Calculated properties

We ran MACE-MPA-0 (machine-learned potential) on the (11-20) surface of RuIrNi2Al4 (space group R-3m) (10.4 Å film) and found that its surface energy σ is 1.68 J m-2.
When a (100)-oriented surface of RuCrO4 (space group Cmmm) (12.6 Å film) is calculated with MACE-MPA-0 (machine-learned potential), the surface energy σ is 1.48 J m-2.
When the (001) face of Au$_8$In$_2$Ge (space group #71) (17.7 Å film) is calculated with r2SCAN meta-GGA, the surface energy σ is 0.87 J m-2.
When the (11$\bar{2}$0) face of TlCdAsBr$_6$ (space group #149) (6.9 Å film) is calculated with DFT-LDA (remark: doubtful: it includes the strain energy of another functional's geometry), the surface energy σ is 0.19 J m-2.